Calculated properties

Q: What does r2SCAN with HSE06 band edges give for a Zn monovacancy (V_Zn) in kesterite copper zinc tin selenide (Δμ at the growth limit of lowest defect ΔH_f) (remark: further charges may be stable)?
A: The formation energy at the VBM for charge state 0 is 1.73 eV, the formation energy at the VBM for charge state -1 is 1.76 eV and the formation energy at the VBM for charge state -2 is 1.87 eV.

Task: estimate the DD-RSH-CAM result for a Lu interstitial (Luᵢ) in Lu₃ScO₆ (R3̄).
Answer: E(0/−) - E_VBM 6.85 eV and E_CBM - E(0/−) 0.47 eV

Q: What does HSE06 hybrid DFT give for the Mg-Al pair (Mg_Si–Al_Si) in α-quartz silicon(IV) oxide (P3₂21) (remark: Al_Si–Mg_Si(-3) may not be converged)?
A: The total magnetization for charge state q = -3 is 0 Bohr magnetons.

Q: What does r2SCAN with HSE06 band edges give for H in an interstitial position (Hᵢ) in O3-NaRhO₂?
A: The number of unpaired electrons (q = +1) is 0.00, the number of unpaired electrons (q = 0) is 1 and the number of unpaired electrons (q = -1) is 0.00.